- La2Ir4GaAs3 in P-4m2, neutral As vacancy (5-fold site), 30-atom cell, from the pure elements: PET-OMAD-S (machine-learned potential) formation energy E_f 2.98 eV
- Sr6ZnBi2 in P-62m, no. 189: DFT (PBEsol) density of states within about 0.2 eV of the Fermi energy 0.650 states/eV per atom, VRH shear modulus G 15.47 GPa, VRH Young's modulus 38.60 GPa, single-crystal elastic constant C11 45.08 GPa, single-crystal elastic constant C12 16.98 GPa, single-crystal elastic constant C13 17.16 GPa
- Ta3Ir5 in Cmmm, no. 65, neutral Ta monovacancy (V_Ta) (next to 10 Ir and 2 Ta), 32-atom cell, Ir-rich: r2SCAN meta-GGA formation energy E_f 1.09 eV
- Cu2GeTe3 in Cc, neutral H interstitial, 36-atom cell: HSE06 hybrid DFT density of states within about 0.4 eV of the Fermi energy 0.192 states/eV per atom
- Pd8Si2S in C2/m: r2SCAN meta-GGA computed energy gap 0.00 eV
- Li3CeBiAs in C2/m, no. 12: DFT (PBEsol) mean separation ⟨d⟩ between arsenic and its 10 closest neighbors 2.897 Å, mean separation ⟨d⟩ between bismuth and its 10 closest neighbors 3.012 Å
- Mg2FeO4 in I41/amd, no. 141, Mg-site Co (Co_Mg), 1 in 8: r2SCAN meta-GGA (remark: doubtful) density of states within about 0.4 eV of the Fermi energy 0.319 states/eV per atom, spin polarisation in the vicinity of the Fermi level 99.64 %, net μ_spin per cell 17 Bohr magnetons, largest on-site spin moment 3.582 Bohr magnetons
- Mn2Ni2PdCu in I4/mmm: MACE-MPA-0 (machine-learned potential) B_0 151 GPa
- LaRhNiSi2 in I-4m2, no. 119, Ni-site Cu (Cu_Ni), 1 in 5: DFT (PBEsol) density of states within about 0.4 eV of the Fermi energy 0.761 states/eV per atom
- Mg3CoF8 in C2/m, no. 12: HSE06 hybrid DFT magnetic moment per atom 0.25 μB per atom
- Co2Pt2NiAl, (010) film, about 7 Å thick (on the ordered crystal's own axes), with Ru for the outermost Al: r2SCAN meta-GGA computed energy gap 0.00 eV
- SrCuInSeS2 in Cmc21, no. 36: PET-OMat-S (machine-learned potential) B_0 44 GPa
- HgZnTe2 in P1, no. 1, neutral Te monovacancy (V_Te) (site 5 of 6), 24-atom cell: HSE06 hybrid DFT computed width of the largest electronic gap close to E_F 1.386 eV, computed energy separation between the highest filled and lowest empty states 1.386 eV
- Ba2MgF6(10-10) in P-3m1, no. 164, 5.0 Å film: r²SCAN+SOC ionization potential 5.79 eV
- La4Zn2In in R-3m, no. 166, neutral In on the La site (In_La) (10-fold site), 28-atom cell, from the pure elements: HSE06 hybrid DFT (remark: doubtful: it includes the strain energy of another functional's geometry) formation energy E_f -0.29 eV
- Ba2ZnGa4Si3 in P-4m2, neutral Si vacancy (5-fold site), 30-atom cell, from the pure elements: DFT (PBEsol) formation energy E_f 1.30 eV